Compound	Case	Method	Remark	Majority-channel Mo d-level centroid in the conduction band, E − E<sub>VBM</sub> [eV]	E<sub>min</sub>(Mo d, majority spin, CB) − E<sub>VBM</sub> [eV]	top of the Mo d level in the majority-spin channel of the conduction band above the valence band maximum [eV]	Occupancy of the Mo d level in the conduction band, majority spin [%]	Molybdenum share of the majority-spin Mo d band in the conduction band [%]
Zn<sub>2</sub>SnO<sub>4</sub> (P<sub>4122</sub>) with 6.25% of the Sn atoms replaced by Mo (7.7×10²⁰ cm⁻³)	periodic dopants in the neutral charge state, lattice vectors of the r2SCAN-relaxed undoped host, spin-orbit effects omitted	r2SCAN	not checked against measurements	2.71	2.61	2.75	0.0	71